DFT results

| compound | space group | system | method | result |
|---|---|---|---|---|
| SnSiS2Se2 | P-1 | - | HSE06+D3 | theoretical energy gap 0.53 eV |
| RbKPt2O4 | Amm2 | (010)-oriented surface, 9.5 Å film | TM | density of states within about 0.2 eV of the Fermi energy 0.545 states/eV per atom |
| Ru2Ir3Zn | P4/mmm | (110)-oriented surface, 7.6 Å film | hybrid DFT (HSE06) | E_vac − EF 5.22 eV |
| W2O3IBr3 | Cm | - | hybrid DFT (HSE06) | theoretical energy gap 0.00 eV |
| Sb2AsS2 | C2/m | nanosheet, 2 layers | HSE06+D3 | average nearest-neighbor distance 2.439 Å; out-of-plane distance between the outermost atoms 8.233 Å; average layer-to-layer distance 5.408 Å |
| MgCdZn4S2Se4 | P1 | - | hybrid DFT (HSE06) | theoretical energy gap 2.47 eV |
| lanthanum lutetium oxide (LaLuO3) | R-3 | (0001)-oriented surface, 10.2 Å film | TASK | ionisation energy 2.33 eV |
| V2NAs | P63/mmc | Sn-for-vanadium substitution (Sn_V), 1 in 16 | PET-OMAD-S (machine-learned potential) | energy of substitution 5.20 eV |